Crystal	Space group	Case	Functional	Remark	Result
the aqueous cleavage of the Si-N bond of Si(OH)3-NH2 (a cluster model of silicon nitride) by water (helped by NH4⁺)	-	3 further explicit waters, etchant at 1 mol/L, associative path	DLPNO-CCSD(T)/CBS//B3LYP-D4 plus ωB97M-V/SMD solvation	this method missed its lab check	ΔG(separated reactants → product complex) at 25 °C -22.5 kJ/mol
low quartz (silicon(IV) oxide)	-	Cu_Si center, charge -1, spin 1, about C2 symmetry, nucleus: Si with 4 O at 1.59 to 1.63 Å, 3.11 Å from the atom with the most spin, mean of 2 alike	HSE06 hybrid DFT	-	site spin magnetisation (Voronoi-cell integration) 0.008 electrons; p-orbital spin population in the atom's PAW sphere 0.003 electrons; d-orbital spin population in the atom's PAW sphere 0.005 electrons
diamond cubic elemental silicon	Fd-3m	N_Si–C_Si center, charge -1, C3v symmetry, atom: the defect's C, with 3 Si as neighbours	r2SCAN meta-GGA	-	highest single-atom vibrational wavenumber with all other atoms frozen 719 cm^-1; Einstein wavenumber along the intermediate principal axis (all other atoms fixed) 710 cm^-1; Einstein wavenumber along the softest principal axis (all other atoms fixed) 333 cm^-1
gas-phase reaction Mo(CO)5 + SiH3OH → MoH(OSiH3)(CO)5	-	second reactant: a molecular model of a lone silanol, in its smallest model; surface modeled: silica	transition-state theory with Eckart tunneling on PW6B95-D3(BJ)//ωB97X-D3(BJ)	not checked against measurements	log₁₀[k_∞(100 °C)/(cm³ molec⁻¹ s⁻¹)] -26.8; log₁₀[k_∞(200 °C)/(cm³ molec⁻¹ s⁻¹)] -24.2; log₁₀[k_∞(300 °C)/(cm³ molec⁻¹ s⁻¹)] -22.4; log₁₀[k_∞(400 °C)/(cm³ molec⁻¹ s⁻¹)] -21.2
the reaction TaCp(CO)2* → TaCp(CO)* + CO* on Si-terminated TaSi2(10-12)	-	-	rev-vdW-DF2	this method missed its lab check; the surface itself rearranges; the barrier may be too low, as DFT didn't follow the whole path	activation barrier relative to the adsorbed reactant 0.60 eV
perovskite-type SrSnO₃	-	coherent (001) layer, biaxial misfit strain u_m = +1%, single Pnma domain, pseudo-cubic axes ordered a ≤ b, strain-clamped response at 0 K	DFT-LDA	not checked against measurements	min. principal dielectric constant (static) 15.4; principal static dielectric constant ε_2 (ε_1 ≤ ε_2 ≤ ε_3) 16.4; highest principal value of the static permittivity tensor 17.7
interstitial N at the coincidence interface of B20 CoSi(001) with N-terminated TiN(111)	-	one solute per 1.15 nm² of interface, lattice-matched at 6:15 surface cells with a 0° twist, mismatch strain of 1.5% and -2.4% taken up by TiN	RPBE	the same calculation in r2SCAN missed its lab check; an idealized interface, with no sites tried inside the TiN; the host has moments that may be an artifact; the interface was relaxed in a higher electronic state	Rice-Wang ΔW_sep per solute, solute retained on the cleaved TiN surface (< 0 embrittling) 0.07 eV
Al(C₂H₅)₂I/γ-TiAl(110) (Al-terminated)	-	-	detailed balance with unit sticking on optB88-vdW//rev-vdW-DF2	the same calculation in rev-vdW-DF2 missed its lab check on binding energies; some starts fell apart, so it may be short-lived	lg(k_des/s⁻¹) at T = 200 °C 3.3; lg(k_des/s⁻¹) at T = 300 °C 5.9; lg(k_des/s⁻¹) at T = 400 °C 7.7
the gas-phase reaction ZnMe(OiPr) → ZnMe + OiPr	-	-	PBE0-D3(BJ)	-	d_reactant(Zn-O), leaving ligand 1.770 Å; total bond order to the leaving ligand (Wiberg-Mayer analysis) 0.41; relaxed force constant of the bond that breaks 332 N/m; atoms-in-molecules (AIM) charge on the leaving ligand in the reactant -0.64 e; ΔE_elec for dissociation into unrelaxed fragments 372 kJ/mol
substitutional Mo on one Si site 1.9 Å below the Si-terminated PtSi(011) surface	-	indices refer to a cell with b < a < c	rev-vdW-DF2	-	z(Mo) − z(top atoms of clean surface) -1.98 Å; shift of Mo from its lattice site 0.75 Å; Mo–Si NN distance 2.40 Å; Mo–Pt NN distance 2.59 Å; Bader charge on Mo 0.68 e; maximum relaxation distance of any host atom 1.18 Å
reaction Rh(C2H4)2(acac)* → Rh(CH3C(O)CHC(CH2)O)(C2H4)2* + H* on Rh(111)	-	acac: acetylacetonate	harmonic transition-state theory on optB88-vdW//rev-vdW-DF2	the same calculation in rev-vdW-DF2 missed its lab check on barriers; it probably has a faster way to split	log10(k_f/s⁻¹) at 200 °C 8.4; log10(k_f/s⁻¹) at 300 °C 9.2; log10(k_f/s⁻¹) at 400 °C 9.8; log10 of the reverse rate constant in s⁻¹ at 300 °C, per site at unit coverages 5.4; log10 of the reaction probability per gas-surface collision at 300 °C 0.0
amorphous-phase InGaZnO₄	-	H atom (neighbours Zn at 1.74 Å (which has 4 O), In at 2.12 Å (4 O); nearest O at 2.25 and 2.40 Å; H at 2.13 Å) with the most spin in its sphere at an O vacancy holding two H (charge +1; as two H on metals; the missing O was bonded to 2 In, 1 Ga and 1 Zn; nearest metals In at 2.1 Å, Zn at 2.2 Å, Ga at 2.3 Å, In at 2.7 Å and Zn at 3.1 Å)	r2SCAN meta-GGA	a learned potential made the glass; the structure isn't a minimum in HSE06; this form is never the stable one in HSE06	isotropic ¹H HFCC 861 MHz; principal value of A(¹H) with the smallest magnitude 858 MHz; ¹H hyperfine coupling tensor principal component (intermediate in magnitude) 860 MHz; principal ¹H hyperfine coupling constant of greatest magnitude 865 MHz